Calculated properties

Crystal, Space group, System, Functional, Remark, Result
B3 AlAs, -, "O in an interstitial position, defect charge -2, conc. 1E20 cm-3, temp. 300 K, relaxation-time approx., w/o free-carrier scattering", HSE06 (partly with r²SCAN force constants) + T-matrix and Boltzmann transport, the same calculation in r2SCAN missed its lab check on dopants that give free carriers; the defect's scattering is probably a little low, phonon frequency (below which 50% of the heat is carried) 1.5 THz; phonon mean free path (below which 50% of the heat is carried) 440 nm
hydroxylated anatase TiO₂(001) at a terminal OH coverage of 4.7 nm⁻², -, "O atom (in C6H15O3Ti; bonded to C and Ti) of the adsorbed product of the step O-Ti(OiPr)3* + H2O → O-Ti(OH)(OiPr)2* + iPrOH (earlier: Ti(OiPr)4 binds at O-H and loses OiPr as iPrOH), at a coverage of 0.78/nm²", r²SCAN ΔSCF on r²SCAN+rVV10 geometries, not checked against measurements; the real surface's full reconstruction is left out; the product may have lower forms, core-level O 1s binding-energy shift (relative to O bonded to C and Ti in gaseous Ti(OiPr)4) 0.08 eV; initial-state part of the O 1s shift (relative to O bonded to C and Ti in gaseous Ti(OiPr)4) 1.21 eV; final-state (screening) part of the O 1s shift (relative to O bonded to C and Ti in gaseous Ti(OiPr)4) -1.13 eV
a regular Si-Si bond with added Cl near the interface of SiO2 on Si(001) (model 2), -, 1.9 Å into the Si from interface 1, r2SCAN, one site in one model; the passivant doesn't stay bonded at the defect; the defect moves or rebonds away from this site; includes a wider rearrangement of the stack; the same calculation in HSE06 missed its lab check, transition level above valence band of Si (+1/-1) 0.26 eV
TiPt₈, No. 139, r²SCAN geometry, HSE06 + Boltzmann transport with a constant relaxation time, the same calculation in r2SCAN missed its lab check on Hall coefficients for a constant mean free path; the mean Hall coefficient's sign depends on the scattering that is assumed, ordinary weak-field Hall coefficient at 295 K (negative if electron-like) (field along a) -1.09 ×10⁻¹⁰ m³/C; ordinary weak-field Hall coefficient at 295 K (negative if electron-like) (field along c) -1.27 ×10⁻¹⁰ m³/C; ordinary weak-field Hall coefficient at 295 K (negative if electron-like) (averaged over directions) -1.15 ×10⁻¹⁰ m³/C
amorphous InGaZnO4 (cooled at 3 K/ps), -, "In atom (bonded to 5 O at 2.06 to 2.26 Å) (the lower in coupling of 2 such), defect-free, quenched sample 1", HSE06 on r²SCAN geometries, "such values missed their lab check, which had only other elements; a learned potential made the glass", quadrupole coupling C_Q of ¹¹⁵In 50 MHz
adsorbed SiH₃N(CH₃)₂ on the Mo–Si-terminated t-MoSi₂(110) surface (t = tetragonal), -, -, rev-vdW-DF2, "some starts fell apart, so it may be short-lived", zero-point energy change on adsorption 0 eV; net Bader charge on the adsorbate -0.51 e; work function change on adsorption (one adsorbate per 1.25 nm²) -0.48 eV; highest harmonic wavenumber of the adsorbate 2986 cm-1
baddeleyite-type HfO₂, -, "Ag in an interstitial position, most stable configuration of each charge state", DD-r²SCAN, the supercell may bias an open shell's anisotropy; not checked against measurements, "lowest principal value of the elastic dipole (positive if it expands the crystal) (charge +2, Fermi level at the valence band top) 5.9 eV; middle principal value of the elastic dipole (positive if it expands the crystal) (charge +2, Fermi level at the valence band top) 17.4 eV; highest principal value of the elastic dipole (positive if it expands the crystal) (charge +2, Fermi level at the valence band top) 20.4 eV"
vapor-phase conversion of Sn(CH₃)₄ and AlH₃ into SnH(CH₃)₃ and AlH₂(CH₃) by exchange of ligands, -, -, r²SCAN-D4//ωB97X-D3(BJ), not checked against measurements, "activation enthalpy at 298 K (from separated reactants, singlet path) 2.8 kJ/mol"
Al(C₂H₅)I₂ adsorbed on the Al/Sc-terminated Al₃Sc(111) surface, -, -, rev-vdW-DF2, "some starts fell apart, so it may be short-lived", longest Al-I bond length within the adsorbate 2.83 Å
Σ31 (7-32)[11-2] symmetric tilt grain boundary in fcc Al, -, -, PBEsol, the same calculation in r2SCAN missed its lab check, grain boundary energy 0.477 J/m²
the gas-phase ion-pair formation e⁻ + CoMe(CO)4 → Co(CO)4⁺ + CH3⁻ + e⁻, -, -, r²SCAN-D4//ωB97X-D3(BJ), not checked against measurements; the double hybrid and the other functionals disagree; a ground state's spin is unsure, thermochemical threshold energy at 0 K 9.90 eV
bond scission in AlCl₃* forming AlCl₂* + Cl* on Al-terminated θ-CuAl₂(001) after preadsorption of 21.9 Cu atoms nm⁻², -, supercell area of 1.46 nm², harmonic transition-state theory on RPBE//rev-vdW-DF2, "the layer has a lower arrangement that the search missed; the barrier may be too high, as the path starts above the reactants' lowest state; the saddle has no imaginary mode on a rigid slab; the surface itself rearranges; counts from the reactant's rearranged layer; the top may be too high, as its layer is in a higher form than the reactant's; the layer is metastable; the saddle is mainly another motion than the bond's breaking; may be too fast, as any rise to the separated fragments isn't counted", log10 of the reaction probability per collision from the gas (300 °C) -4.3
quartz (SiO₂), No. 154, "B in an interstitial position, most stable configuration of each charge state", r2SCAN, a doubtful state; not checked against measurements, "relaxation volume (charge +3, Fermi level at the valence band top) -7.0 Å³; relaxation volume (charge +3, Fermi level at the conduction band bottom) 37.7 Å³; slope of the formation energy with tensile biaxial strain in the (001) plane (charge +3, Fermi level at the valence band top) 39 meV/%; slope of the formation energy with tensile strain under uniaxial stress along [100] (charge +3, Fermi level at the valence band top, minimum over orientations) 10 meV/%; slope of the formation energy with tensile strain under uniaxial stress along [100] (charge +3, Fermi level at the valence band top, maximum over orientations) 24 meV/%"
β-Ga₂O₃(2̄01) capped with amorphous SiO₂, -, O atom (bonded to 2 Si at 1.62 to 1.64 Å with an angle of 154°; 6.2 Å into the amorphous SiO2 from the interface) in a stack, PBEsol ΔSCF on HSE06 geometries, atoms' shifts narrowly missed their lab check; one small model of the interface; includes this model's interface dipole, core-level O 1s binding-energy shift (relative to the mean line inside the β-Ga2O3) 1.53 eV; initial-state part of the O 1s shift (relative to the mean line inside the β-Ga2O3) 0.05 eV; final-state (screening) part of the O 1s shift (relative to the mean line inside the β-Ga2O3) 1.48 eV
an adlayer of atomic H on Si-terminated ZrSi2(021) (axes c < a < b), -, 0.92 nm² cell, rev-vdW-DF2, -, work function (1.1 per nm²) 4.86 eV; mean Bader charge per adsorbate (1.1 per nm²) -0.64 e; work function (4.4 per nm²) 4.59 eV; mean Bader charge per adsorbate (4.4 per nm²) -0.64 e; work function (6.6 per nm²) 4.56 eV; mean Bader charge per adsorbate (6.6 per nm²) -0.63 e
"single Ag adatom on suspended single-layer 1H-MoS₂ containing one S vacancy in its upper face, at 2% biaxial tension", -, -, r²SCAN+rVV10, this method missed its lab check, "binding energy (at its deepest site, against the free atom, positive if bound) 2.86 eV; energy relative to the free atom (at the transition state for passing through) 2.13 eV; energy relative to bulk Ag (at its deepest site) 0.30 eV; energy relative to bulk Ag (at the transition state for passing through) 5.30 eV; energy relative to an adatom on the pristine sheet (at its deepest site) -2.00 eV; energy relative to an adatom on the pristine sheet (at the transition state for passing through) 3.00 eV"
an isolated pair of neutral In and I atoms, -, "lowest electronic state found, head-on collision, by centre-of-mass energy", scalar-relativistic Hartree-Fock, not checked against measurements, distance of closest approach (at 1 eV) 2.131 Å; distance of closest approach (at 3 eV) 2.030 Å; distance of closest approach (at 10 eV) 1.824 Å; distance of closest approach (at 30 eV) 1.565 Å; distance of closest approach (at 100 eV) 1.260 Å; distance of closest approach (at 300 eV) 1.006 Å
"amorphous Al₂O₃ with 7.2 F per nm², with adsorbed ZrCl₄", -, associative (non-dissociative) adsorption at 0.90 nm⁻², ωB97M-V//r²SCAN+rVV10, "not checked against measurements; one small patch, and a learned potential made the glass; the surface is metastable, as it has a lower form; a bond of the surface opens", adsorption energy (negative if bound) -1.76 eV
amorphous Si3N4 with 4.3 NH2 and 4.3 NH per nm², -, "reaction N-[C2H6ClSi]* + Hf(NMe2)4 → N-Hf(NMe2)3* + [C2H6ClSi]NMe2 (Hf(NMe2)4 = tetrakis(dimethylamido)hafnium) at a full inhibitor layer of dichlorodimethylsilane (bound by SiMe2Cl2 + H* → SiC2H6Cl* + HCl; 2.6 per nm²), less one molecule per cell,, 1.16 nm² cell, gas at 10 Pa", transition-state theory on ωB97M-V//r²SCAN+rVV10, not checked against measurements; a higher saddle may lie on the way; an unconfirmed saddle; its edge-sharing tetrahedra may be unusually reactive; one patch of a glass that a learned potential made; the slab has a lower form; with estimated vibrations, log10 of the rate constant of the reaction from the adsorbed state in s⁻¹ (250 °C) -18.0
PCl₃ on an otherwise clean Ir(111) surface, -, associative (non-dissociative) adsorption at 0.98 nm⁻², rev-vdW-DF2, "at best metastable, as a reacted form is lower in r2SCAN+rVV10", shortest bond from adsorbate P to surface Ir 2.19 Å
bixbyite In2O3, Ia-3, "interstitial N, charge +3, C2 symmetry, local vibrational mode: the 3rd highest of 3", HSE06 at r²SCAN's lattice, "its lab check passed, but had no case like this", harmonic wavenumber 904 cm-1
ZrSiO4, I41/amd, "Er on Zr's site, with the pure elements as reservoirs", rev-vdW-DF2 with HSE06 band edges, the guest's 4f shell is frozen; not checked against measurements, formation energy with Fermi level in mid gap 0.52 eV; most stable charge with Fermi level in mid gap -1 e
tetragonal GeO₂, -, "C in an interstitial position, ground-state configuration along the migration path", r2SCAN, not checked against measurements, "relaxation volume (charge +4, Fermi level at the valence band top) 16.2 Å³; relaxation volume (charge +4, Fermi level at the conduction band bottom) 49.2 Å³"
Si2N2O, Cmc21, "vacancy of Si, charge -3, spin 1/2, about C1 symmetry, nucleus: Si with 3 N at 1.63 to 1.77 Å and 1 O at 1.65 Å, 3.01 Å from the atom with the most spin", HSE06, the isotropic part lacks core polarization, isotropic ²⁹Si hyperfine coupling a 9.71 MHz; axial ²⁹Si hyperfine coupling b (A∥ = a + 2b) 0.47 MHz